First-principles data

According to PBEsol, Ta2TiVC4 (P2/m, #10) (+2% biaxial strain in the (010) plane) has a maximum distance from Ta to its first-shell neighbors of 2.237 Å and a strain component in the direction normal to (010) of -1.016 %. At the PBEsol level, TaNbO5 (P21/m, #11) (-1.2% uniaxial strain along [010]) shows a maximum distance from Ta to its first-shell neighbors of 2.207 Å and an avg. transverse strain εT of 0.376 %. At the PBE level, Ti2TaMoSi4 (Pmm2, #25) (+0.75% biaxial strain in the (001) plane) shows a maximum distance from Ta to its first-shell neighbors of 3.054 Å. At the PBEsol level, TaVO5 (Cm, #8) (+1.5% uniaxial strain along [100]) shows a maximum distance from Ta to its first-shell neighbors of 2.144 Å and an avg. transverse strain εT of -0.549 %. According to r²SCAN, TaNb2N3 (C2/m, #12) (at 15 GPa) has a maximum distance from Ta to its first-shell neighbors of 2.163 Å and a volumetric change of -4.430 %. At the r²SCAN level, WTaIrPt (Pmm2, #25) (at 4 GPa) shows a maximum distance from Ta to its first-shell neighbors of 2.850 Å and a volumetric change of -1.254 %. According to PBEsol, TiTaAl4 (Amm2, #38) has a maximum distance from Ta to its first-shell neighbors of 3.011 Å. According to PBE, Ta2NbSi6 (C222) has a maximum distance from Ta to its first-shell neighbors of 2.840 Å. At the PBEsol level, Ta2NbC3 (Immm, #71) (-2.4% uniaxial strain along [100]) shows a maximum distance from Ta to its first-shell neighbors of 2.229 Å and an avg. transverse strain εT of 0.616 %. According to PBE, Ta2AsP (Imm2) (-0.5% uniaxial strain along [010]) has a maximum distance from Ta to its first-shell neighbors of 2.623 Å and an avg. transverse strain εT of 0.185 %. According to PBE+D3(BJ), TaW3S8 (Cm) (+2% biaxial strain in the (100) plane) has a maximum distance from Ta to its first-shell neighbors of 2.485 Å and a strain component in the direction normal to (100) of -0.737 %. According to PBE, tantalum pentoxide (Cmmm, #65) (+2% uniaxial strain along [010]) has a maximum distance from Ta to its first-shell neighbors of 2.279 Å and an avg. transverse strain εT of -0.563 %. According to PBEsol, ScTaB2 (Pmn21, #31) (-1.5% uniaxial strain along [010]) has a maximum distance from Ta to its first-shell neighbors of 2.628 Å and an avg. transverse strain εT of 0.312 %. According to PBE, MgSnTa2O8 (Amm2, #38) has a maximum distance from Ta to its first-shell neighbors of 2.145 Å. At the LDA level, TiTaWMo (Cmm2, #35) (+1.6% biaxial strain in the (010) plane) shows a maximum distance from Ta to its first-shell neighbors of 2.794 Å and a strain component in the direction normal to (010) of -1.658 %. At the PBEsol level, TaSi3C4 (Pm, #6) shows a maximum distance from Ta to its first-shell neighbors of 2.269 Å.